{"formula": "Ni2PdSb6", "sg": "P-31m", "xc": "DFT-r2SCAN", "intensity reflection coefficient at 450 nm [%]": 67, "intensity reflection coefficient at 550 nm [%]": 68, "intensity reflection coefficient at 633 nm [%]": 65, "intensity reflection coefficient at 650 nm [%]": 64}
{"formula": "Cu₅Au₂Zn₄", "sg": "No. 12", "xc": "DFT-r2SCAN", "intensity reflection coefficient at 450 nm [%]": 52, "intensity reflection coefficient at 550 nm [%]": 70, "intensity reflection coefficient at 633 nm [%]": 87, "intensity reflection coefficient at 650 nm [%]": 88}
{"formula": "GeTeSe", "sg": "No. 25", "xc": "r2SCAN+rVV10", "intensity reflection coefficient at 450 nm [%]": 31, "intensity reflection coefficient at 550 nm [%]": 31, "intensity reflection coefficient at 633 nm [%]": 32, "intensity reflection coefficient at 650 nm [%]": 31}
{"formula": "PdN2Se", "sg": "Cmcm", "xc": "r2SCAN+rVV10", "intensity reflection coefficient at 450 nm [%]": 24, "intensity reflection coefficient at 550 nm [%]": 24, "intensity reflection coefficient at 633 nm [%]": 33, "intensity reflection coefficient at 650 nm [%]": 33}